DFT results

aqueous reaction H3PO4 + H10N6OSi4 (SMILES O[Si]12N[SiH]3N[SiH](N[SiH](N3)N1)N2) → H13N6O5PSi4 (SMILES N[SiH]1N[SiH]2N[SiH](N1)N[Si](O)(OP(=O)(O)O)N2), undissociated solutes at 1 mol L⁻¹ in pure water, no explicit solvent molecules
functional: ωB97M-V/C-PCM//B3LYP-D4
remark: checked against only a few measurements
Gibbs energy of reaction at 25 °C: -120.8 kJ/mol